Calculated properties

Crystal	System	Functional	Remark	Mean Cl-Ti ICOHP (added Cl bonded to 1 Ti) [eV]	Mean Cl-Ti bond order ICOBI (added Cl bonded to 1 Ti)
initially clean anatase TiO2(101) after substitution of 5.2 O atoms per nm², each by 2 Cl	surface unit cell of 1.16 nm²	r2SCAN+rVV10	from a provisional projection	-4.74	1.04